Within r2SCAN, hexagonal Ti4Ge2N3 in P63/mmc, no. 194 is found to have a crystal density of 5.86 g/cm3, an E_compound − E_competing phases of 63 meV atom⁻¹, an atomisation energy per atom of 5.93 eV per atom and a density of states at the Fermi level of 0.45 per eV per atom.

Within r2SCAN+rVV10, orthorhombic Ge3SiTe4 in Pmn21, no. 31 is found to have a crystal density of 5.96 g/cm3, an E_compound − E_competing phases of 110 meV atom⁻¹ and an atomisation energy per atom of 3.32 eV per atom.

orthorhombic Ba2Zr3Ir7Pt2Al5 in Amm2, no. 38 was studied in r2SCAN, where its crystal density equals 11.55 g/cm3, its atomisation energy per atom equals 6.23 eV per atom and its density of states at the Fermi level equals 0.346 per eV per atom.

Within PBEsol, hexagonal Mg11Hf11TiAgB48 in P6/mmm, no. 191 is found to have a crystal density of 6.92 g/cm3, an E_compound − E_competing phases of 69 meV atom⁻¹ and a density of states at the Fermi level of 0.12 per eV per atom.

Within r2SCAN, tetragonal MgHf2TaN4 in P4/mmm, no. 123 is found to have a crystal density of 11.70 g/cm3, an E_compound − E_competing phases of 87 meV atom⁻¹, an atomisation energy per atom of 6.79 eV per atom and a density of states at the Fermi level of 0.21 per eV per atom.

CoAl4 in Cmmm was studied in r2SCAN, where its crystal density equals 3.71 g/cm3, its E_compound − E_competing phases equals 72 meV atom⁻¹, its atomisation energy per atom equals 4.05 eV per atom and its density of states at the Fermi level equals 0.20 per eV per atom.

hexagonal Zr6CoAl2 in P-62m, no. 189 was studied in r2SCAN, where its crystal density equals 6.04 g/cm3, its E_compound − E_competing phases equals 9 meV atom⁻¹, its atomisation energy per atom equals 5.45 eV per atom and its density of states at the Fermi level equals 1.00 per eV per atom. In experiments on Zr6CoAl2 (P-62m), the density is 6.08 g/cm³ (β1-K2UF6 type, X-ray density, X-ray powder diffraction).

Within r2SCAN, cubic W15Tc in Pm-3m, no. 221 is found to have a crystal density of 18.75 g/cm3, an atomisation energy per atom of 7.85 eV per atom and a density of states at the Fermi level of 0.528 per eV per atom.

Within r2SCAN, monoclinic Sc2GaAlTe6 in Cm, no. 8 is found to have a crystal density of 5.05 g/cm3, an E_compound − E_competing phases of 83 meV atom⁻¹ and an atomisation energy per atom of 3.71 eV per atom.

hexagonal MoPd2 in P63/mmc, no. 194 was studied in r2SCAN, where its crystal density equals 11.36 g/cm3, its E_compound − E_competing phases equals 58 meV atom⁻¹, its atomisation energy per atom equals 4.63 eV per atom and its density of states at the Fermi level equals 1.02 per eV per atom.

Within r2SCAN+rVV10, 3R-ZrCl2 in R3m is found to have a crystal density of 4.19 g/cm3, an E_compound − E_competing phases of -103 meV atom⁻¹ and an atomisation energy per atom of 4.91 eV per atom.

Within r2SCAN+rVV10, orthorhombic LaYSe3 in Fddd, no. 70 is found to have a crystal density of 4.95 g/cm3, an E_compound − E_competing phases of 100 meV atom⁻¹ and an atomisation energy per atom of 5.52 eV per atom.

Within r2SCAN, hexagonal SrNbON in P63mc, no. 186 is found to have a crystal density of 6.74 g/cm3, an E_compound − E_competing phases of 349 meV atom⁻¹ and an atomisation energy per atom of 5.77 eV per atom.

hexagonal HoBeSi in P63/mmc, no. 194 was studied in r2SCAN, where its crystal density equals 6.50 g/cm3, its E_compound − E_competing phases equals -55 meV atom⁻¹ and its density of states at the Fermi level equals 0.42 per eV per atom.

Ni9GeIr4Te25 in P3 was studied in r2SCAN, where its crystal density equals 8.01 g/cm3, its E_compound − E_competing phases equals 37 meV atom⁻¹, its atomisation energy per atom equals 3.59 eV per atom and its density of states at the Fermi level equals 0.47 per eV per atom.

Cs2AgVS4 in Fddd was studied in r2SCAN, where its crystal density equals 3.68 g/cm3, its E_compound − E_competing phases equals 18 meV atom⁻¹ and its atomisation energy per atom equals 3.74 eV per atom.

Within r2SCAN, monoclinic Na2PbS2 in C2/c, no. 15 is found to have a crystal density of 4.21 g/cm3 and an atomisation energy per atom of 3.19 eV per atom.

Within PBE0, monoclinic Sr16Hf7GeO32 in P2/m, no. 10 (treated as non-magnetic) is found to have a crystal density of 6.43 g/cm3.

cubic Ti3Ni12Al in Im-3m, no. 229 was studied in r2SCAN, where its crystal density equals 8.06 g/cm3, its E_compound − E_competing phases equals 4 meV atom⁻¹, its atomisation energy per atom equals 5.05 eV per atom and its density of states at the Fermi level equals 0.42 per eV per atom.

Within r2SCAN+U, tetragonal Li2FeO2 in P42/nmc, no. 137 is found to have a crystal density of 3.40 g/cm3 and an E_compound − E_competing phases of 110 meV atom⁻¹.

Cr2SnF8 in P2/c was studied in r2SCAN, where its crystal density equals 3.99 g/cm3, its E_compound − E_competing phases equals 8 meV atom⁻¹ and its atomisation energy per atom equals 4.48 eV per atom.

monoclinic Be2B2O5 in C2/c, no. 15 was studied in r2SCAN, where its crystal density equals 2.34 g/cm3, its E_compound − E_competing phases equals 66 meV atom⁻¹ and its atomisation energy per atom equals 6.50 eV per atom.

GeNb3S6 in P63/mcm was studied in r2SCAN+rVV10, where its crystal density equals 4.63 g/cm3, its E_compound − E_competing phases equals -12 meV atom⁻¹, its atomisation energy per atom equals 5.42 eV per atom and its density of states at the Fermi level equals 0.29 per eV per atom. As measured, GeNb3S6 (2H-NbS2 superstructure, hexagonal) has a density of 4.64 g/cm³ (calculated from lattice parameters, X-ray).

Within r2SCAN, tetragonal CsLa3Ni8Ge6As2 in P4/mmm, no. 123 is found to have a crystal density of 7.05 g/cm3, an E_compound − E_competing phases of 68 meV atom⁻¹, an atomisation energy per atom of 4.57 eV per atom and a density of states at the Fermi level of 0.67 per eV per atom.

hexagonal Ba3Ca3IrGa2 in P-62m, no. 189 was studied in r2SCAN, where its crystal density equals 4.79 g/cm3, its atomisation energy per atom equals 3.00 eV per atom and its density of states at the Fermi level equals 0.737 per eV per atom.

Rb3IrO5 in Cmcm was studied in r2SCAN, where its crystal density equals 5.15 g/cm3, its E_compound − E_competing phases equals -61 meV atom⁻¹ and its atomisation energy per atom equals 3.93 eV per atom.

Within r2SCAN, trigonal Ru2Be in P-3m1, no. 164 is found to have a crystal density of 9.56 g/cm3, an atomisation energy per atom of 5.37 eV per atom and a density of states at the Fermi level of 0.956 per eV per atom.

Sr6Ti5O14(O2)2 in P21/c was studied in r2SCAN+U, where its crystal density equals 4.93 g/cm3 and its E_compound − E_competing phases equals 26 meV atom⁻¹.

rhombohedral Sn7Ge9O24 in R3, no. 146 was studied in r2SCAN, where its crystal density equals 5.07 g/cm3, its E_compound − E_competing phases equals 37 meV atom⁻¹ and its atomisation energy per atom equals 4.77 eV per atom.

tetragonal KIrPtSi2 in I-4m2, no. 119 was studied in r2SCAN, where its crystal density equals 7.81 g/cm3, its atomisation energy per atom equals 5.16 eV per atom and its density of states at the Fermi level equals 0.187 per eV per atom.

cubic Ni5Al4Si4 in P-43m, no. 215 was studied in r2SCAN, where its crystal density equals 5.08 g/cm3, its E_compound − E_competing phases equals 28 meV atom⁻¹, its atomisation energy per atom equals 4.86 eV per atom and its density of states at the Fermi level equals 0.34 per eV per atom.

trigonal CsB2C4N in P3, no. 143 was studied in r2SCAN+rVV10, where its crystal density equals 3.05 g/cm3, its atomisation energy per atom equals 6.56 eV per atom and its density of states at the Fermi level equals 0.005 per eV per atom.